ωB97M-V//ωB97X-D3(BJ) predicts that the gas-phase dissociation BuPO3H2⁻ → CH3CH2CH2CH2P(O)OH + OH⁻ (parent molecule: butylphosphonic acid) (remark: not checked against measurements; more diffuse functions might bind the anion more; the ion is at best metastable) has a dissociation energy at 0 K of 3.02 eV. ωB97M-V//ωB97X-D3(BJ) predicts that the gas-phase fragmentation of IrF2(NH2)⁺ to F⁺ and neutral IrF(NH2) (remark: not checked against measurements; a ground state's spin is unsure) has a dissociation energy at 0 K of 12.15 eV. ωB97M-V//ωB97X-D3(BJ) predicts that the gas-phase dissociation Mg(OEt)⁺ → Mg + OEt⁺ (rearranged) (remark: not checked against measurements; unsure, as CCSD(T) disagrees) has a dissociation energy at 0 K of 1.29 eV. ωB97M-V//ωB97X-D3(BJ) gives the gas-phase dissociation SiMe(OEt)2⁺ → SiMe(OEt) + OEt⁺ (rearranged) (remark: not checked against measurements) a dissociation energy at 0 K of 3.78 eV. ωB97M-V//ωB97X-D3(BJ) gives the gas-phase reaction ZrOF2⁻ → ZrOF + F⁻ (remark: not checked against measurements) a dissociation energy at 0 K of 4.77 eV. ωB97M-V//ωB97X-D3(BJ) gives the gas-phase dissociation AlH2(iPr)⁻ → AlH2 + iPr⁻ (remark: not checked against measurements) a dissociation energy at 0 K of 3.57 eV. ωB97M-V//ωB97X-D3(BJ) predicts that the gas-phase dissociation CFClBrI⁻ → CFClI⁻ + Br (remark: not checked against measurements) has a dissociation energy at 0 K of 1.76 eV. ωB97M-V//ωB97X-D3(BJ) predicts that the gas-phase dissociation Mg(SiH3)2⁺ → Mg(SiH3)⁺ + SiH3 (remark: not checked against measurements) has a dissociation energy at 0 K of 0.96 eV. ωB97M-V//ωB97X-D3(BJ) gives the gas-phase dissociation SiF(OH)2⁺ → Si(OH)2 + F⁺ (remark: not checked against measurements) a dissociation energy at 0 K of 14.48 eV. ωB97M-V//ωB97X-D3(BJ) predicts that the gas-phase dissociation InMe(NMe2)⁺ → In(NMe2) + CH3⁺ (remark: not checked against measurements) has a dissociation energy at 0 K of 4.46 eV. ωB97M-V//ωB97X-D3(BJ) predicts that the gas-phase dissociation Ag(Me-amd)⁻ (rearranged) → Ag⁻ + Me-amd (Me-amd: N,N'-dimethylacetamidinato) (remark: not checked against measurements) has a dissociation energy at 0 K of 1.76 eV. ωB97M-V//ωB97X-D3(BJ) predicts that the gas-phase dissociation BMe2Cl⁺ → BMeCl⁺ + CH3 (remark: not checked against measurements) has a dissociation energy at 0 K of 0.81 eV. ωB97M-V//ωB97X-D3(BJ) predicts that the gas-phase reaction RhCl4⁻ → RhCl3 + Cl⁻ (remark: not checked against measurements; a ground state's spin is unsure) has a dissociation energy at 0 K of 3.08 eV. ωB97M-V//ωB97X-D3(BJ) gives the gas-phase fragmentation of PFBr2⁺ to Br⁺ and neutral PFBr (remark: not checked against measurements) a dissociation energy at 0 K of 4.64 eV. ωB97M-V//ωB97X-D3(BJ) predicts that the gas-phase dissociation Ge(OMe)⁻ → Ge⁻ + OCH3 (remark: not checked against measurements) has a dissociation energy at 0 K of 3.08 eV. ωB97M-V//ωB97X-D3(BJ) predicts that the gas-phase dissociation IrO2F2⁺ → IrOF2 + O⁺ (remark: not checked against measurements) has a dissociation energy at 0 K of 5.78 eV. ωB97M-V//ωB97X-D3(BJ) predicts that bond cleavage in gaseous WCl2(OH)⁻ yielding WCl(OH)⁻ and a neutral Cl atom (remark: not checked against measurements; a ground state's spin is unsure) has a dissociation energy at 0 K of 4.25 eV. ωB97M-V//ωB97X-D3(BJ) predicts that the gas-phase fragmentation of WO2F⁺ to F⁺ and neutral WO2 (remark: not checked against measurements; spin-contaminated) has a dissociation energy at 0 K of 13.81 eV. ωB97M-V//ωB97X-D3(BJ) gives the gas-phase dissociation Al(EtCp)Me2⁺ → Al(EtCp)Me⁺ + CH3 (remark: not checked against measurements) a dissociation energy at 0 K of 0.57 eV. ωB97M-V//ωB97X-D3(BJ) predicts that the gas-phase dissociation InCl2(OCH2CF3)⁺ → InCl2 + OCH2CF3⁺ (rearranged) (remark: not checked against measurements) has a dissociation energy at 0 K of 1.06 eV. ωB97M-V//ωB97X-D3(BJ) gives the gas-phase dissociation GeCl2(NCMe)⁺ → GeCl2 + MeCN⁺ (NCMe: acetonitrile) (remark: not checked against measurements) a dissociation energy at 0 K of 3.91 eV. ωB97M-V//ωB97X-D3(BJ) predicts that the gas-phase fragmentation of IrF(NH2)⁺ to F⁺ and neutral Ir(NH2) (remark: not checked against measurements) has a dissociation energy at 0 K of 13.07 eV. ωB97M-V//ωB97X-D3(BJ) predicts that the gas-phase dissociation SnH2(NMe2)2⁻ → SnH2(NMe2) + NMe2⁻ (remark: not checked against measurements; the ion is at best metastable) has a dissociation energy at 0 K of 1.97 eV. ωB97M-V//ωB97X-D3(BJ) predicts that the gas-phase dissociation c-C4H8⁺ → C4H7 (SMILES [CH]1CCC1) + H⁺ (parent molecule: cyclobutane) (remark: not checked against measurements) has a dissociation energy at 0 K of 8.05 eV. ωB97M-V//ωB97X-D3(BJ) gives the gas-phase dissociation SiF3(OAc)⁺ → SiF3 + OAc⁺ (rearranged) (remark: not checked against measurements) a dissociation energy at 0 K of 2.40 eV. ωB97M-V//ωB97X-D3(BJ) predicts that the gas-phase fragmentation of CClI2⁺ to Cl⁺ and neutral CI2 (remark: not checked against measurements) has a dissociation energy at 0 K of 8.52 eV. ωB97M-V//ωB97X-D3(BJ) predicts that the gas-phase dissociation MoCpCl(CO)3⁺ → MoCp(CO)3 + Cl⁺ (remark: not checked against measurements) has a dissociation energy at 0 K of 8.82 eV. ωB97M-V//ωB97X-D3(BJ) predicts that the gas-phase dissociation MoCl4(NCMe)⁺ → MoCl3(NCMe)⁺ + Cl (NCMe: acetonitrile) (remark: not checked against measurements) has a dissociation energy at 0 K of 2.15 eV. ωB97M-V//ωB97X-D3(BJ) gives the gas-phase dissociation CoMe(CO)2⁻ → CoMe(CO)⁻ + CO (remark: not checked against measurements; unsure, as CCSD(T) disagrees; spin-contaminated) a dissociation energy at 0 K of 0.80 eV. ωB97M-V//ωB97X-D3(BJ) predicts that the gas-phase dissociation SbH2(tBu)⁺ → SbH2⁺ + tBu (remark: not checked against measurements) has a dissociation energy at 0 K of 2.49 eV. ωB97M-V//ωB97X-D3(BJ) predicts that the gas-phase reaction Te(SiH3)Cl⁻ → Te(SiH3) + Cl⁻ (remark: not checked against measurements) has a dissociation energy at 0 K of 0.80 eV. ωB97M-V//ωB97X-D3(BJ) gives the gas-phase dissociation GaMe(OH)⁻ → Ga(OH) + CH3⁻ (remark: not checked against measurements) a dissociation energy at 0 K of 2.16 eV.